Calculated properties

With LDA, we obtain for SnSiO4 [I-4] (-2.4% axial strain in the [100] direction) an energy difference ΔE with respect to the unstrained lattice of 0.670 meV per atom and a uniaxial stress (tension positive) of -0.537 GPa.
Calculations on RuAl3 [Pm-3n] with SOGGA11 yield an atomic volume of 15 A^3/atom.
Calculations on InGaAl2N4 [R3m] (-2.4% biaxial strain in the (0001) plane) with r²SCAN yield an energy difference ΔE with respect to the unstrained lattice of 18.84 meV per atom and a mean in-plane stress σ_∥ (positive = tensile) of -10.73 GPa.
With HSE, we obtain for NbZrGe2As2 [P4mm] a lowest q = 0 optical phonon frequency ν_opt (minus sign if imaginary) of 84.08 1/cm.